crystal & case & theory & remark & result \\
\hline
α-cristobalite SiO₂(101) surface with 2.4 OSi(CH3)3 and 2.4 OH groups per nm² & C atom (in a molecule with no bond to the surface; bonded to 3 H and N; C-N 1.45 Å; one of 7 alike) of intact adsorbed Sn(NMe2)4, coverage 0.61 per nm² & r2SCAN ΔSCF on r2SCAN+rVV10 geometries & not checked against measurements; one of several forms of this termination; at best metastable, as a reacted form is lower & ΔEB(C 1s) vs. gas-phase Sn[N(CH3)2]4 (C bonded to 3 H and N) -0.50 eV; initial-state C 1s CLS (ref.: C bonded to 3 H and N in gas-phase Sn(NMe2)4) 0.21 eV; final-state contribution to the C 1s core-level shift vs. C bonded to 3 H and N in gas-phase Sn(NMe2)4 -0.71 eV \\
4H-SiC & defect pair of substitutional Ge on the Si site and antisite C on the Si sublattice (GeSi–CSi), 4H polytype, charge 0, on the Si site with 4 C at 1.89 to 1.90 Å and the Si site with 4 C at 1.88 to 1.89 Å, atom: C with 4 C at 1.65 to 1.68 Å, part of the defect & r2SCAN ΔSCF & such values missed their lab check & ΔEB(C 1s) relative to the perfect-crystal C site average 3.41 eV; initial-state contribution to the C 1s core-level shift relative to the average over C sites in the perfect crystal 3.59 eV; final-state term of the C 1s CLS (referenced to the mean of all C sites in the defect-free bulk) -0.18 eV \\
HfO₂(001) (monoclinic, fluorinated, bridging F: 7.6 nm⁻²) & C atom (bonded to H and 2 C; one of 3 alike) of intact adsorbed pyridine, coverage 0.95 per nm² & PBEsol ΔSCF on r2SCAN+rVV10 geometries & not checked against measurements; one of several forms of this termination; the surface is metastable, as it has a lower form & C 1s core-level shift with respect to C with H and 2 C neighbors in free pyridine, mean over 3 such atoms 0.30 eV \\
hydroxylated α-Al2O3(0001), with 15.3 bridging OH per nm² & C atom (bonded to H and 2 C; one of 7 alike) of intact adsorbed MgCp2, coverage 0.73 per nm² & PBEsol ΔSCF on r2SCAN+rVV10 geometries & not checked against measurements; partly dissociated, with a bond stretched by over 18% & shift in carbon 1s binding energy from that of carbon bonded to H, 2 C and Mg in gaseous bis(cyclopentadienyl)magnesium -3.00 eV \\
Ru(0001), with a quarter layer of O in hcp hollows (2×2) & C atom (bonded to 3 H and Al) of intact adsorbed AlMeCl2, coverage 0.99 per nm² & r2SCAN ΔSCF on r2SCAN+rVV10 geometries & not checked against measurements; the hole is probably overscreened in this small cell & core-level C 1s binding-energy shift (relative to C bonded to 3 H and Al in gaseous AlMeCl2, after adding the adsorbate-free surface's work function) -1.49 eV; final-state (screening) part of the C 1s shift (relative to C bonded to 3 H and Al in gaseous AlMeCl2, after adding the adsorbate-free surface's work function) -1.41 eV \\
β-Si3N4(0001) with 6.0 NH2 and 6.0 NH per nm² & C atom (in C9H21O3Ti; bonded to H, O and 2 C; one of 3 alike) of the adsorbed product of the step N-H* + Ti(OiPr)4 → N-Ti(OiPr)3* + iPrOH, coverage 0.67 per nm² & HSE06 ΔSCF on r2SCAN+rVV10 geometries & not checked against measurements; the product may have lower forms & core-level C 1s binding-energy shift (relative to C bonded to H, O and 2 C in gaseous Ti(OiPr)4) -0.96 eV \\
pristine p(2×2)-reconstructed Ge(100) with buckled dimers & C atom (bonded to 3 H and S) of intact adsorbed MeSH, coverage 0.78 per nm² & r2SCAN ΔSCF on r2SCAN+rVV10 geometries & not checked against measurements; less sure, as electrons probably drifted into a level that the hole pulls down & core-level C 1s binding-energy shift (relative to C bonded to 3 H and S in gaseous MeSH) -1.07 eV; final-state (screening) part of the C 1s shift (relative to C bonded to 3 H and S in gaseous MeSH) -2.35 eV \\
hydroxylated monoclinic ZrO2(-111), with 4.5 bridging OH per nm² & C atom (in C11H19O2; bonded to 4 C; one of 2 alike) of reacted 2,2,6,6-tetramethyl-3,5-heptanedione (enol) (split into C11H19O2 (on Zr) and H (on O)), coverage 0.56 per nm² & r2SCAN ΔSCF on r2SCAN+rVV10 geometries & not checked against measurements; other products may be lower & core-level C 1s binding-energy shift (relative to C bonded to 4 C in gaseous Hthd, a mean over 2 such atoms) -0.70 eV; initial-state part of the C 1s shift (relative to C bonded to 4 C in gaseous Hthd, a mean over 2 such atoms) 0.23 eV; final-state (screening) part of the C 1s shift (relative to C bonded to 4 C in gaseous Hthd, a mean over 2 such atoms) -0.93 eV \\
pristine Mo(110) & C atom (bonded to O and 2 C, and to Mo of the surface; one of 2 alike) of intact adsorbed 2,2,6,6-tetramethyl-3,5-heptanedione (enol), coverage 0.65 per nm² & r2SCAN ΔSCF on r2SCAN+rVV10 geometries & not checked against measurements & core-level C 1s binding-energy shift (relative to C bonded to O and 2 C in gaseous Hthd, a mean over 2 such atoms, after adding the adsorbate-free surface's work function) -2.48 eV; initial-state part of the C 1s shift (relative to C bonded to O and 2 C in gaseous Hthd, a mean over 2 such atoms, after adding the adsorbate-free surface's work function) 0.46 eV; final-state (screening) part of the C 1s shift (relative to C bonded to O and 2 C in gaseous Hthd, a mean over 2 such atoms, after adding the adsorbate-free surface's work function) -2.94 eV \\
OH/H-terminated Si(100)-(2×1) (one of each per dimer, all OH on the same side of the dimer row) & C atom (bonded to 3 H and O; one of 4 alike) of intact adsorbed Ti(OMe)4, coverage 0.85 per nm² & HSE06 ΔSCF on r2SCAN+rVV10 geometries & not checked against measurements; the surface is metastable, as it has a lower form; at best metastable, as a reacted form is lower & core-level C 1s binding-energy shift (relative to C bonded to 3 H and O in gaseous Ti(OMe)4) -0.89 eV \\
NH-terminated TiN(111) (1 ML of NH on the sites of the next N layer) & C atom (bonded to 3 H and O; one of 4 alike) of intact adsorbed Hf(OMe)4, coverage 1.08 per nm² & RPBE ΔSCF on r2SCAN+rVV10 geometries & not checked against measurements; an idealized termination; the hole is probably overscreened in this small cell & core-level C 1s binding-energy shift (relative to C bonded to 3 H and O in gaseous Hf(OMe)4, after adding the adsorbate-free surface's work function) -3.29 eV \\